Computed values

B2 GaRu (Pm-3m) | GGA-PBEsol | density 10.62 g/cm³ | mean distance to the nearest neighbour 2.589 Å | lattice constant a 2.989 Å | mean distance from the Ga site to its 8 nearest neighbours 2.589 Å [measured: a = 3.01 Å (CsCl type)]
CsRb3Br4 (Pm-3m) | GGA-PBEsol | density 3.513 g/cm³ | mean distance to the nearest neighbour 3.473 Å | lattice constant a 6.946 Å | mean distance from Rb to its 6 nearest neighbours 3.473 Å | mean distance from Cs to its 6 nearest neighbours 3.473 Å